First-principles data

Q: What does DFT (r2SCAN) give for K$_3$NpZr$_2$S$_6$ (C2/m)?
A: The per-atom electron population of the occupied S(3p) states is 4.8 and the S 3p-band center vs. E$_F$ (occupied states) is -4.23 eV.

Task: estimate the r2SCAN+U result for AgCuPdF6 (P42nm).
Answer: per-atom electron population of the occupied F(2p) states 5.7 and F 2p-band center vs. E$_F$ (occupied states) -4.48 eV

Q: What does r2SCAN+rVV10 give for C2H6AlCl3Se (No. 57)?
A: The per-atom electron population of the occupied Al(3p) states is 1.5, the per-atom electron population of the occupied C(2p) states is 3.4, the occupied C 2p band centre relative to the VBM is -3.93 eV, the per-atom electron population of the occupied H(1s) states is 0.7, the occupied H 1s band centre relative to the VBM is -5.45 eV and the per-atom electron population of the occupied Se(4p) states is 3.9.

Q: What does DFT (r2SCAN) give for Ba$_3$In$_2$TeO$_9$ (Immm)?
A: The per-atom electron population of the occupied Te(5s) states is 0.7, the occupied Te 5s band centre relative to the VBM is -9.80 eV, the per-atom electron population of the occupied Te(5p) states is 1.2, the occupied Te 5p band centre relative to the VBM is -5.81 eV, the per-atom electron population of the occupied O(2p) states is 5.1 and the occupied O 2p band centre relative to the VBM is -2.16 eV.